With MACE-MPA-0 (machine-learned potential), we obtain for Si(As) (site 1 of 2) in ordered GaP₀.₅As₀.₅ [R3m, no. 160] (on 1 of 8 sublattice sites) a substitution energy E_sub of 0.99 eV. With r2SCAN+rVV10, we obtain for I(Se) in clausthalite (PbSe) (on 1 of 16 sublattice sites) (remark: doubtful) a substitution energy E_sub of 0.31 eV. With LDA, we obtain for Sn substituting for Ga in CdInGaSe4 [I-4] (1 in 5) (remark: doubtful: it includes the strain energy of another functional's geometry) a substitution energy E_sub of 1.47 eV. Calculations on Bi(Si) in fluorite-type NiSi₂ (on 1 of 16 sublattice sites) with PBEsol (remark: doubtful: it includes the strain energy of another functional's geometry) yield a substitution energy E_sub of 3.05 eV. With SevenNet-l3i5 (machine-learned potential), we obtain for Mn(Mo) in MoB [C2/c, no. 15] (on 1 of 14 sublattice sites) a substitution energy E_sub of 0.44 eV. With MACE-MPA-0 (machine-learned potential), we obtain for O(C) in ScTaC₂ [R-3m, no. 166] (on 1 of 14 sublattice sites) a substitution energy E_sub of -3.76 eV. Calculations on Cu(Zn) (next to 1 Se and 3 Te) in CdZnSeTe [P1, no. 1] (on 1 of 6 sublattice sites) with r2SCAN+D3(BJ)-ATM+SOC (remark: doubtful: it includes the strain energy of another functional's geometry) yield a substitution energy E_sub of 1.24 eV. With PBE, we obtain for Nb substituting for Ti (6-fold site) in Ti3C2Ge [P63/mmc] (1 in 24) (remark: doubtful: it includes the strain energy of another functional's geometry) a substitution energy E_sub of 0.39 eV.